Calculated properties

Q: What does r2SCAN+rVV10 give for the reaction Si-CH3 + NH3 → Si-NH2 + CH4 of one molecule with one Si-CH3 bond in porous organosilica glass (SiCOH) with Me/Si = 2/3 (simulation cell: Si27C18O45H54) (transition state for one representative 1.84 Å Si–C bond, attacked Si coordinated by 3 O and 1 C, leaving C by 3 H and 1 Si at 109°, 111° and 112° to that bond) (remark: the glass is a bond-switching model)?
A: The Bader charge of the attacked Si is 3.18 e, the Bader charge of the leaving C is -0.51 e, the Bader charge of the molecule's N is -1.48 e and the Bader charge of the transferred H is 0.48 e.

Task: estimate the scalar-relativistic r2SCAN result for a two-atom system of uncharged N and W in free space (lowest potential curve found, separated-atom asymptote set to zero) (remark: not checked against measurements; lacks spin-orbit coupling, which matters here).
Answer: interaction energy (0.8 Å apart) 134.1 eV, interaction energy (0.9 Å apart) 74.59 eV, interaction energy (1 Å apart) 40.34 eV, interaction energy (1.1 Å apart) 20.26 eV, interaction energy (1.2 Å apart) 8.245 eV and interaction energy (1.3 Å apart) 1.082 eV